Simulation summary

With PBEsol ΔSCF on r2SCAN+rVV10 geometries, we obtain for a surface Ta atom (bonded to 3 N, and to N of the adsorbate; 0.1 Å above the adsorbate-free surface's top heavy atom) beside reacted SiMe2(NMe2)2 (split into C4H12NSi (on Ta) and C2H6N (on Ta)) on bare θ-TaN(0001), ending in Ta (coverage 1.12 per nm²) (remark: its lab check passed, but had no case like this; the surface is metastable, as it has a lower form; other products may be lower) a XPS chemical shift of Ta 4f7/2 from the substrate component of -0.63 eV.